At the r²SCAN+rVV10 level, tetrakis(dimethylamido)hafnium adsorbed on a full inhibitor layer of (dimethylamino)dimethyl(3,3,3-trifluoropropyl)silane (bound by SiMe2(C2H4CF3)(NMe2) → SiC6H13NF3* + CH3*; 1.3 per nm²) on bare W(110) (1.48 nm² cell) (remark: the inhibitors move aside, over an unknown barrier) shows an interatomic distance of the closest molecule–inhibitor hydrogen–hydrogen pair of 1.99 angstrom, a vertical distance of the precursor's Hf above the undisturbed layer's highest heavy atom of -1.7 angstrom and a Bader charge of the adsorbate of 0.00 e.
According to r²SCAN+rVV10, tetrakis(dimethylamido)hafnium adsorbed on a full inhibitor layer of (dimethylamino)dimethyl(3,3,3-trifluoropropyl)silane (bound by SiMe2(C2H4CF3)(NMe2) + H* → SiC5H10F3* + C2H7N; 1.7 per nm²) on OH-terminated amorphous HfO₂ (6.7 OH nm⁻²) (1.19 nm² cell) (remark: one patch of a glass that a learned potential made) has an interatomic distance of the closest molecule–inhibitor hydrogen–hydrogen pair of 2.17 angstrom, a vertical distance of the precursor's Hf above the undisturbed layer's highest heavy atom of 1.2 angstrom and a Bader charge of the adsorbate of 0.03 e.
At the r²SCAN+rVV10 level, (1-ethyl-1,4-cyclohexadiene)(ethylbenzene)ruthenium adsorbed on a full inhibitor layer of butanethiol (bound by BuSH → C4H9S* + ½ H2; 6.1 per nm²), less one molecule per cell, on Cu(111) (clean surface) (1.48 nm² cell) shows an interatomic distance of the closest molecule–inhibitor hydrogen–hydrogen pair of 2.19 angstrom, a vertical distance of the precursor's Ru above the undisturbed layer's highest heavy atom of 2.9 angstrom and a Bader charge of the adsorbate of 0.01 e.
At the r²SCAN+rVV10 level, tris(acetylacetonato)ruthenium adsorbed on a full inhibitor layer of acetic acid (bound by AcOH → C2H3O2* + ½ H2; 7.6 per nm²) on Ru(0001) (clean surface) (1.57 nm² cell) shows an interatomic distance of the closest molecule–inhibitor hydrogen–hydrogen pair of 2.18 angstrom, a vertical distance of the precursor's Ru above the undisturbed layer's highest heavy atom of 4.6 angstrom and a Bader charge of the adsorbate of -0.16 e.